Simulation summary

| formula | functional | remark | point-defect segregation energy from bulk WSi2 (negative if exothermic) [eV] |
|---|---|---|---|
| diffusion of the W vacancy along the (211) twin boundary in C11b WSi2 | PBEsol | not checked against measurements; may depend on the cell's width | -0.37 |